DFT results

compound  functional  remark  result
the reaction cyclo[C(CH2CH3)(O)CCHCHCH]* → cyclo[C(CH2CH3)(O)CCCHCH]* + H* on Ru(10-15)  harmonic transition-state theory on optB88-vdW//rev-vdW-DF2  the same calculation in rev-vdW-DF2 missed its lab check on barriers  log10(k_f/s⁻¹) at 200 °C 8.7; log10(k_f/s⁻¹) at 300 °C 9.5; log10(k_f/s⁻¹) at 400 °C 10.1; log10(k_rev/s⁻¹) at 300 °C, per site at unit coverages 6.8
loss of one F atom from adsorbed SiF₄ to the Mo(110) surface, leaving SiF₃* and F*  harmonic transition-state theory on rev-vdW-DF2  this method missed its lab check on barriers; the saddle is mainly another motion than the bond's breaking  log10(k_f/s⁻¹) at 200 °C 10.4; log10(k_f/s⁻¹) at 300 °C 10.7; log10(k_f/s⁻¹) at 400 °C 10.8; log10(k_rev/s⁻¹) at 300 °C, per site at unit coverages 2.9; base-10 logarithm of the reactive sticking coefficient at 300 °C -2.5